VWIr2 (Imma) by r2SCAN meta-GGA → average bond length from W to its 11 closest atoms 2.701 Å